ZnZrMgSc in F-43m
functional: DFT (r2SCAN)
R at λ = 450 nm: 54 %
R at λ = 550 nm: 48 %
R at λ = 633 nm: 52 %
R at λ = 650 nm: 53 %

LuNaPo2 in R-3m
functional: r²SCAN+rVV10
absolute value of eQV_zz/h at the lutetium nucleus: 106 MHz
highest pure quadrupole resonance frequency of lutetium: 22.8 MHz
EFG V_zz (Po): -0.24 ×10²¹ V/m²
polonium electric field gradient (EFG) asymmetry parameter: 0.00